Within DFT (r2SCAN), CuCoO4 (I4_1md, tetragonal) (at 4 GPa) is found to have a D(E) averaged from about 0.4 eV below to about 0.4 eV above EF of 0.512 states/eV per atom, a spin polarisation near the Fermi level of -41.97 % and a maximum local spin moment of 0.898 μ_B. Within DFT (r2SCAN), ordered GeAs0.5P0.5 (Amm2, orthorhombic) is found to have a D(E) averaged from about 0.4 eV below to about 0.4 eV above EF of 0.212 states/eV per atom. Nb4MnRu (Amm2) was studied in DFT (PBEsol), where its D(E) averaged from about 0.4 eV below to about 0.4 eV above EF equals 0.730 states/eV per atom and its relative energy E_rel (reference: Pmmn ordering) equals 2.015 meV atom⁻¹. Within hybrid DFT (HSE06), ordered Sn0.75Si0.75Ge0.5C (P3m1, trigonal) (at 3 GPa) is found to have a D(E) averaged from about 0.4 eV below to about 0.4 eV above EF of 0.115 states/eV per atom. Within DFT (r2SCAN), ordered FeMn2In0.75Ga0.25 (Pm-3m, cubic) is found to have a D(E) averaged from about 0.4 eV below to about 0.4 eV above EF of 0.869 states/eV per atom, a spin polarisation near the Fermi level of -49.15 % and a maximum local spin moment of 3.552 μ_B. ordered Hf0.5Ti1.5Si0.25Ge0.75 (C2, monoclinic) was studied in DFT (r2SCAN), where its D(E) averaged from about 0.4 eV below to about 0.4 eV above EF equals 0.520 states/eV per atom. Ni6TiHf4Mg (Imm2, orthorhombic) (+1% biaxial strain in the (001) plane, other dimensions held) was studied in DFT (PBEsol), where its D(E) averaged from about 0.4 eV below to about 0.4 eV above EF equals 0.792 states/eV per atom, its ΔE vs. the undeformed cell equals 2.741 meV atom⁻¹ and its mean biaxial stress (tension positive) equals 3.153 GPa. ReMoNb2Se8 (P3m1, trigonal) was studied in DFT (r2SCAN), where its D(E) averaged from about 0.4 eV below to about 0.4 eV above EF equals 0.508 states/eV per atom. ordered Hf0.5Ti0.5Pd2 (P4_2/mmc, tetragonal) was studied in OFR2, where its D(E) averaged from about 0.4 eV below to about 0.4 eV above EF equals 0.585 states/eV per atom. Within DFT (PBEsol), NiCr (P4/mmm, tetragonal) (on the lattice of CrPt) is found to have a D(E) averaged from about 0.4 eV below to about 0.4 eV above EF of 1.501 states/eV per atom, a maximum local spin moment of 2.334 μ_B, a MAE (positive for easy axis) of 0.059 meV atom⁻¹, an E_MCA/V (easy axis positive) of 0.707 MJ/m³ and an orbital moment of the most magnetic element of -0.011 μ_B. Within MS2, Hf3NbO8 (P-4m2) (-2.25% biaxial strain in the (001) plane) (remark: doubtful: the average over energy may be far from the value at the Fermi level itself, and can even change the other way) is found to have a D(E) averaged from about 0.4 eV below to about 0.4 eV above EF of 0.330 states/eV per atom. Zn2Rh4TiMg (P4/mmm, tetragonal) (P4/mmm order with 100% unlike pairs) was studied in DFT (PBEsol), where its D(E) averaged from about 0.4 eV below to about 0.4 eV above EF equals 0.425 states/eV per atom. Within DFT (r2SCAN), In5Ag8Ni (Amm2, orthorhombic) (-1% biaxial strain in the (001) plane) is found to have a D(E) averaged from about 0.4 eV below to about 0.4 eV above EF of 0.320 states/eV per atom, a ΔE vs. the undeformed cell of 1.592 meV atom⁻¹ and a mean biaxial stress (tension positive) of -1.404 GPa. Within DFT (r2SCAN), V2Fe2O7 (C2/c, monoclinic) is found to have a D(E) averaged from about 0.4 eV below to about 0.4 eV above EF of 0.376 states/eV per atom, a spin polarisation near the Fermi level of -99.86 % and a maximum local spin moment of 3.641 μ_B. Within r2SCAN+D3(BJ), TaPt3Se8 (C2/m) (+0.8% uniaxial strain along [001]) is found to have a D(E) averaged from about 0.4 eV below to about 0.4 eV above EF of 0.267 states/eV per atom, a ΔE vs. the undeformed cell of 0.485 meV atom⁻¹ and a uniaxial stress σ (positive in tension) of 0.814 GPa. FePt2 (I41/amd) was studied in OFR2 (remark: not the ground state), where its D(E) averaged from about 0.4 eV below to about 0.4 eV above EF equals 0.884 states/eV per atom and its maximum local spin moment equals 3.158 μ_B.